HfPb2S4 (Pbam) / DD-RSH-CAM / calculated Eg: 2.01 eV
C27H20OSe2 (P-1) / vdW-DF3-opt1 / conduction-band effective mass: 3.97 mₑ